## Mo3Al (Pm-3n, No. 223), Zr diffusion by exchange with a vacancy, on the Mo sublattice, in a pair with one Mo vacancy
r²SCAN results
QTAIM (Bader) net atomic charge of Zr at the saddle point: 1.07 e
transition-state zirconium magnetic moment: 0 Bohr magnetons
defect relaxation volume in the saddle-point configuration: 5.9 Å³
d_min(Zr-Mo) at the TS: 2.54 Å
d_min(Zr-Al) at the TS: 2.77 Å

## hydroxylated monoclinic ZrO2 (-111) facet with 4.5 μ-OH groups per nm², surface Zr atom (bonded to 6 O, and to C of the adsorbate; 1.8 Å below the adsorbate-free surface's top heavy atom) beside intact adsorbed AlEt3, surface concentration Γ = 0.75 nm⁻²
r2SCAN on r2SCAN+rVV10 geometries results
remark: a bond of the surface opens; less sure, as electrons probably drifted into a level that the hole pulls down
Bader charge on Zr in the core-hole state, including the charge of the hole: 2.63 e

## pristine (010) facet of β-phase Ga2O3, Zr atom (in Cl3Zr; bonded to 3 Cl, and to 3 O of the surface) of reacted ZrCl4 (split into Cl3Zr (on Ga and O) and Cl (on Ga)), surface concentration Γ = 0.73 nm⁻²
r2SCAN on r2SCAN+rVV10 geometries results
remark: the surface is metastable, as it has a lower form; other products may be lower
Bader effective charge of zirconium in the ground state: 2.51 e
Bader charge on Zr in the core-hole state, including the charge of the hole: 2.49 e
Bader electrons gained by the adsorbate upon core-hole creation (overestimates the charge transfer): 0.58

## Mo3Si (trimolybdenum silicide) (Pm-3n, No. 223), Zr diffusion by exchange with a vacancy, on the Mo sublattice, in a pair with one Mo vacancy
r²SCAN results
Q_Bader(Zr), lowest-energy state: 1.42 e
Zr magnetic moment in the lowest-energy configuration: 0 Bohr magnetons
relaxation volume in the lowest-energy state: -0.8 Å³
shortest Zr–Si interatomic distance in the most stable configuration: 2.69 Å
shortest Zr–Mo interatomic distance in the most stable configuration: 2.76 Å

## Nb4N3 (I4/mmm, No. 139), Zr diffusion by exchange with a vacancy, on the Nb sublattice, in a pair with one Nb vacancy
r²SCAN results
QTAIM (Bader) net atomic charge of Zr at the saddle point: 1.53 e
transition-state zirconium magnetic moment: 0 Bohr magnetons
defect relaxation volume in the saddle-point configuration: 1.2 Å³
d_min(Zr-N) at the TS: 2.17 Å
d_min(Zr-Nb) at the TS: 2.82 Å

## hydroxylated α-Al2O3(0001) surface with 15.3 bridging OH groups per nm², Zr atom (in C7H11NZr; bonded to N and 5 C, and to 3 O of the surface) of the adsorbed product of the step O-H* + O-Zr(C5H5)(NMe2)2* → (O)2Zr(C5H5)(NMe2)* + HNMe2 (earlier: ZrCp(NMe2)3 binds at O-H and loses NMe2 as HNMe2), surface concentration Γ = 0.73 nm⁻²
r2SCAN on r2SCAN+rVV10 geometries results
remark: the product may have lower forms
Bader effective charge of zirconium in the ground state: 2.50 e
Bader charge on Zr in the core-hole state, including the charge of the hole: 2.44 e
Bader electrons gained by the adsorbate upon core-hole creation (overestimates the charge transfer): 0.51

## TiSi2 (titanium disilicide) (Cmcm, No. 63), Zr_Ti center
r²SCAN results
Bader charge on Zr: 1.31 e
local magnetic moment on Zr: 0 Bohr magnetons
defect relaxation volume: 7.9 Å³
nearest Zr–Si separation: 2.64 Å
nearest Zr–Ti separation: 3.31 Å